{"formula": "SiGe", "sg": "P63mc", "xc": "DFT (PBEsol)", "Debye characteristic temperature from elastic data [K]": 452.4}
{"formula": "TiFe2Si3", "sg": "Cmmm", "xc": "DFT (r2SCAN)", "Debye characteristic temperature from elastic data [K]": 589.7}
{"formula": "Al1 Ba1 Ga2 Zn1", "sg": "Imm2", "xc": "DFT (PBEsol)", "Debye characteristic temperature from elastic data [K]": 301.4}
{"formula": "Ni1 Pt2 Sn1", "sg": "P4/mmm", "xc": "PET-OMat-S (machine-learned potential)", "Debye characteristic temperature from elastic data [K]": 280.8}
{"formula": "Au1 Pd1 V2", "sg": "P4/mmm", "xc": "HSEsol", "Debye characteristic temperature from elastic data [K]": 414.1}
{"formula": "Cu2 Mn1 S4 Ti1", "sg": "Fmm2", "case": "on the lattice of Cu2MnZrS4", "xc": "DFT (r2SCAN)", "Debye characteristic temperature from elastic data [K]": 305.8}
{"formula": "N1 O1 Sb1", "sg": "Cc", "xc": "hybrid DFT (HSE06)", "Debye characteristic temperature from elastic data [K]": 215.6}
{"formula": "Nb3 W3 Zr2", "sg": "Immm", "case": "on the lattice of Nb3V2W3", "xc": "DFT (r2SCAN)", "Debye characteristic temperature from elastic data [K]": 319.9}